gaseous GaMe2(OCH2CF3), name: dimethyl(2,2,2-trifluoroethoxo)gallium; ωB97X-D3(BJ); ZPE: 3.263 eV
a-HfO2 with an OH site density of 6.7 sites/nm², bis(ethylcyclopentadienyl)ruthenium adsorbed on a full inhibitor layer of butylphosphonic acid (bound by BuPO3H2 + OH* → PC4H10O3* + H2O; 3.3 per nm²), simulation cell cross-section 1.19 nm²; optB88-vdW//r2SCAN+rVV10 (remark: not checked against measurements; one patch of a glass that a learned potential made); molecular adsorption energy (negative if bound): -1.06 eV
In_ad on free-standing ML 2H-WSe2; r2SCAN+rVV10 (remark: such values missed their lab check); donor level (0/+) above E_v: 1.24 eV; donor level (0/+) below E_c: 0.46 eV; ε(+1/0) − E_vac: -4.10 eV; acceptor level (-/0) above E_v: 2.02 eV; acceptor level (-/0) below E_c: -0.32 eV; ε(0/-1) − E_vac: -3.32 eV
gaseous SbCl2I, name: dichloroiodoantimony; ωB97M-V//ωB97X-D3(BJ) (remark: not checked against measurements); vertical ionization potential: 9.75 eV; first adiabatic ionization energy: 9.57 eV; adiabatic EA: 2.06 eV
the reaction RhCp(CO)2* → Rh(CO)2* + (Cp)* on Rh(111) precovered with 5.1 O per nm², 1.57 nm² cell; r2SCAN+rVV10//rev-vdW-DF2 (remark: the same calculation in rev-vdW-DF2 missed its lab check on clean surfaces' barriers; a lower path may have been missed; DFT didn't follow the whole path; the slab's lower magnetic state isn't used); forward activation barrier from the adsorbed reactant: 1.47 eV; TS energy vs. gas-phase reactant: -1.75 eV
amorphous In-Ga-Zn oxide (In:Ga:Zn = 5:1:3), In atom (neighbours O at 2.13, 2.16, 2.16, 2.20, 2.24 and 2.25 Å; nearest metal Ga at 2.90 Å; 2.87 Å from the defect) at interstitial H (charge 0; as H on metal; nearest metals Zn at 1.7 Å, In at 2.7 Å, In at 2.9 Å, Zn at 2.9 Å and In at 3.5 Å); HSE06 on r2SCAN geometries (remark: a learned potential made the glass; the structure isn't a minimum in HSE06; this method's Ga and In couplings were 30 to 70% too small in two measured radicals; the isotropic part lacks core polarization; this form is never the stable one in HSE06); ¹¹⁵In isotropic hyperfine coupling constant: -44.0 MHz; ¹¹⁵In hyperfine coupling tensor principal component (smallest in magnitude): -42.9 MHz; intermediate-magnitude principal value of the ¹¹⁵In hyperfine tensor: -44.0 MHz; strongest principal hyperfine coupling to the indium-115 nucleus: -45.3 MHz
gas-phase dissociative electron attachment e⁻ + YCl2(OEt) → YCl(OEt) + Cl⁻; B2GP-PLYP-D3(BJ)//ωB97X-D3(BJ) (remark: not checked against measurements); 0 K thermochemical threshold energy: 1.73 eV
Si(111) covered by 1 ML H (one per top Si atom), etch step (*Si)SiBr3 + Br(g) → *Si• + SiBr4(g) (Br• breaking the last Si-Si back bond), 1.15 nm^2 surface supercell; HSE06-D3(BJ)//r2SCAN+rVV10 with a CCSD(T) cluster correction (remark: not checked against measurements; without the halogen atom's spin-orbit coupling); adsorption energy of the reactant in the initial state, negative when bound: -0.15 eV; E_rxn, isolated reactants to isolated products: -0.57 eV
amorphous oxide with a metal composition of In:Ga:Zn = 2:1:1, O atom (bonded to 4 In; 3.72 Å from the defect) at interstitial H (charge -1; as a hydroxyl; nearest metals In at 2.5 Å, In at 2.7 Å, Zn at 2.8 Å, Zn at 2.8 Å and In at 2.9 Å); LAK on r2SCAN geometries (remark: such values missed their lab check; a learned potential made the glass; the structure isn't a minimum in HSE06; metals trap two of the electrons, and in HSE06 such forms are almost never as stable as charge +1; includes a lasting rearrangement of the glass); NQCC C_Q for ¹⁷O: -2.59 MHz
TiCl4/monolayer MoS2, freestanding, associative (non-dissociative) adsorption at 0.72 nm⁻²; ωB97M-V//r2SCAN+rVV10 (remark: not checked against measurements); electronic adsorption energy ΔE_ads, exothermic negative: -0.51 eV
free-standing monolayer h-BN with a triangular nine-atom hole (six B and three N) whose 9 rim atoms each carry one H, in a periodic sheet of 96 atoms; r2SCAN+rVV10; total spin magnetic moment: 0.00 Bohr magnetons; radius of the widest straight channel through the sheet (to the nuclei): 2.01 Å; out-of-plane buckling: 2.07 Å; largest displacement of an atom as the defect relaxes: 2 Å
decomposition of surface-bound SiOH to surface-bound OH and silicon adatom on Ru(10-15); optB88-vdW//rev-vdW-DF2 (remark: not checked against measurements); ΔE_rxn (species adsorbed separately): -0.01 eV
AuAl (space group P2_1/m), no grain boundaries, completely diffuse surface scattering, orientation average; r2SCAN + spin-orbit coupling + a Boltzmann size-effect model (remark: not checked against measurements; its bulk resistivity comes from a calculation that missed its lab check); resistivity at 295 K for a film thickness of 5 nm: 31.7 μΩ·cm; resistivity at 295 K for a film thickness of 10 nm: 23.8 μΩ·cm; resistivity at 295 K for a film thickness of 20 nm: 19.6 μΩ·cm; resistivity at 295 K for a film thickness of 50 nm: 17.1 μΩ·cm
monoclinic (P21/c) HfO2 with Sc on 3.12% of the cation sites and F on 1.56% of the anion sites, stress-free, one quasi-random Hf31ScO63F cell; r2SCAN+rVV10 (remark: not checked against measurements); mean optical dielectric constant: 4.55
non-crystalline Si3N4 with 4.3 surface NH2 and 4.3 surface NH per square nanometer, reaction N-H* + HfCl4 → N-HfCl3* + HCl at a full inhibitor layer of hexafluoroacetylacetone (enol) (bound by Hhfac + NH2* → C5HO2F6* + NH3; 1.7 per nm²), less one molecule per cell,, simulation cell cross-section 1.16 nm²; ωB97M-V//r2SCAN+rVV10 (remark: not checked against measurements; an unconfirmed saddle; its edge-sharing tetrahedra may be unusually reactive; one patch of a glass that a learned potential made; the slab has a lower form); ΔE_TS (vs. separated reactants): -0.74 eV; transition-state energy relative to the adsorbed state: 1.35 eV; shift of the transition-state energy by the inhibitor, inhibited less uninhibited surface, each at its best site: 0.58 eV
Ga2O3 (amorphous), Ga atom (neighbours O at 1.84, 1.85, 1.86 and 1.95 Å; nearest metal Ga at 2.94 Å; 2.07 Å from the defect) at an O vacancy (charge +1; the missing O was bonded to 4 Ga; nearest metals Ga at 1.7 Å, Ga at 2.1 Å, Ga at 2.2 Å, Ga at 2.3 Å and Ga at 3.3 Å); r²SCAN (remark: not checked against measurements; a learned potential made the glass; this method's Ga and In couplings were 30 to 70% too small in two measured radicals; the isotropic part lacks core polarization; this form is never the stable one in HSE06); Fermi contact term of the ⁶⁹Ga nucleus: 126 MHz; ⁶⁹Ga principal HFCC (smallest in magnitude): 113 MHz; ⁶⁹Ga hyperfine coupling A_yy (intermediate-magnitude principal value): 115 MHz; largest-magnitude principal component of the gallium-69 hyperfine interaction: 149 MHz
3C-SiC (space group F-43m), Nb on C's site, charge +1, Nb relaxed off the site, no free-carrier scattering, 1e20 defects/cm³; r2SCAN + T-matrix and Boltzmann transport (remark: this method missed its lab check on dopants that give free carriers; the defect's scattering is probably a little low; may not be converged in the phonon mesh); lattice thermal conductivity (T = 300 K, boundary mean free path Λ_b = 20 nm): 25.5 W/mK; lattice thermal conductivity (T = 300 K, boundary mean free path Λ_b = 100 nm): 47.4 W/mK; lattice thermal conductivity (T = 300 K, boundary mean free path Λ_b = 1000 nm): 69.8 W/mK
the gas-phase reaction AsI → As + I; a collision-limit estimate on r2SCAN-D4//PBE0-D3(BJ) (remark: not checked against measurements); upper limit of log10 k∞ (k∞ in s⁻¹) at 200 °C: -9.3; upper limit of log10 k∞ (k∞ in s⁻¹) at 300 °C: -5.2; upper limit of log10 k∞ (k∞ in s⁻¹) at 400 °C: -2.3
N at a subsurface interstitial site of W(110), N adlayer at 5.3 at./nm² (3 at./cell), most weakly held atom buried at its energetically preferred site 2.15–4.3 Å down, rest of the layer still on the surface; r2SCAN+rVV10 on rescaled rev-vdW-DF2 geometries (remark: the same calculation in rev-vdW-DF2 missed its lab check on pure metals); energy relative to adsorbed N: 3.01 eV
atomic F on AlN(0001) with NH2 on 75% and NH3 on 25% of the top Al atoms, coverage of 1.00 nm⁻²; r2SCAN+rVV10 (remark: the slab has an unscreened polarization field); net QTAIM charge of the adsorbate: -0.81 e; shift in the local vacuum level above the surface upon adsorption: 0.94 eV; absolute value of the Hirshfeld magnetic moment on the adsorbate: 0.00 Bohr magnetons
alpha-quartz silicon(IV) oxide (space group P3_221), Si vacancy next to the Li interstitial (V(Si)–Li(i)), charge -2, spin 1/2, about C1 symmetry, nucleus: O with 1 Si at 1.59 Å and 1 Li at 1.86 Å, 2.32 Å from the atom with the most spin; HSE (remark: HSE06, which gave the structure, may spread the hole too far); p-orbital spin population in the atom's PAW sphere: 0.282 electrons
pentatungsten trisilicide (W5Si3) (space group I4/mcm), vacancy-mediated Si self-diffusion jump, Si(4a) → Si(8h) jump, distance 3.79 Å, fractional displacement (0.33, -0.17, -0.25); LAK + a wind-force scattering model (remark: the same calculation in r2SCAN missed its lab check; its sign is often wrong in transition metals); K (= Z*_w·ρ, j ∥ jump direction, negative along the electron flow): 91 μΩ·cm
monoclinic (P21/c) Hf0.5Zr0.5O2 with Nb on 12.5% of the cation sites and N on 6.25% of the anion sites, stress-free, one quasi-random Hf14Zr14Nb4O60N4 cell; LDA (remark: not checked against measurements); pseudocubic lattice parameter, shortest axis: 5.052 Å; b_pc (a_pc ≤ b_pc ≤ c_pc): 5.136 Å; longest pseudocubic lattice parameter: 5.229 Å
layered hexagonal AlN doped with 25 cat% In, held flat, zero pressure, one Al36In12N48 SQS; HSE06 on r2SCAN+rVV10 geometries (remark: this method missed its lab check); computed band gap (counting any defect levels): 3.0 eV
an isolated pair of neutral Fe and Ru atoms, lowest electronic state found, relative to the separate atoms; scalar-relativistic ωB97M-V (remark: not checked against measurements); energy relative to the separated atoms at R = 2 Å: -1.013 eV
electron-attachment-induced fragmentation of vapor-phase RuHF3 into RuF3⁻ and neutral H; B2GP-PLYP-D3(BJ)//ωB97X-D3(BJ) (remark: not checked against measurements; a ground state's spin is unsure); 0 K thermochemical threshold energy: -0.79 eV
monoclinic P21/c phase of HfO2 with 6.25 cat.% Sc, a compensating O-vacancy site fraction of 1.56% and an uncompensated one of 1.56%, zero pressure, one Hf30Sc2O62 SQS; GGA-PBEsol (remark: not checked against measurements); ΔE vs. Pca2_1: -54.3 meV per formula unit
OsAl (space group Pm-3m), interstitial Os (Os(i)); GGA-PBEsol (remark: the same calculation in r2SCAN missed its lab check on diffusion in compounds); migration barrier: 0.23 eV; Q (formation plus migration), stoichiometric crystal at 300 °C: 6.51 eV
2H-WS2 (P63/mmc) with N on 2.08% of the S sites (7.7×10²⁰ cm⁻³), bulk layered crystal, periodic array of neutral dopants, at the undoped r2SCAN+rVV10 lattice; r2SCAN on r2SCAN+rVV10 geometries (remark: not checked against measurements); spin–orbit coupling (SOC) contribution to the depth of E_F below the valence band top for the pure host with rigid bands at the same hole density: -0.001 eV
adsorbed SiH3N(C(CH3)(NCH(CH3)2))(CH(CH3)2) on CoSi(100) (Co/Si termination); rev-vdW-DF2 (remark: some starts fell apart, so it may be short-lived); vibrational zero-point energy change accompanying adsorption: 0.01 eV; net atoms-in-molecules (AIM) charge of the adsorbate: -0.20 e; adsorbate-induced work function change, one adsorbate per 1.56 nm²: -1.06 eV; maximum harmonic vibrational wavenumber of the adsorbate: 3094 cm⁻¹
hafnium(IV) silicate (HfSiO4) (space group I4_1/amd), substitutional F on the O site (F(O)), charge 0, spin 1/2, about Cs symmetry, nucleus: O with 1 Si at 1.64 Å and 2 Hf at 2.10 to 2.29 Å, 2.85 Å from the atom with the most spin, mean of 2 alike; HSE (remark: this charge is never the stable one; the sign means little, as η is near 1); eQV_zz/h at the ¹⁷O nucleus: -2.75 MHz; electric field gradient asymmetry parameter: 0.93
antipolar o-Hf0.5Zr0.5O2 (Pbca) with Si substituted at 12.5% of the cation sites, zero pressure, one Hf14Zr14Si4O64 SQS; r2SCAN+rVV10; mean Bader net atomic charge on silicon: 3.29 e; mean Bader net atomic charge on hafnium: 2.73 e; mean Bader net atomic charge on zirconium: 2.68 e; mean Bader net atomic charge on oxygen: -1.39 e